Formula & Symmetry & Theory & Calculated bandgap [eV] & lab value \\
\hline
LiCeCo & Pnma, No. 62 & DFT-r2SCAN & 0.00 & - \\
SrCaCu & P21/m, No. 11 & DFT-r2SCAN & 0.00 & - \\
Tl2Pt3SeS3 & P-1, No. 2 & DFT-HSE06 & 0.85 & - \\
BC2N & R3m, No. 160 & DFT-r2SCAN & 4.17 & BC2N (phase not stated): band gap = 2.0 eV \\
NpCoSi & Pnma & DFT-r2SCAN & 0.00 & - \\
ThNH & R-3m, No. 166 & r2SCANh & 2.67 & - \\
Fe(OH)3·H2O & Pc & r2SCAN+U+rVV10 & 3.05 & - \\
Cs7PdP2 & Cmcm, No. 63 & DFT-r2SCAN & 0.00 & - \\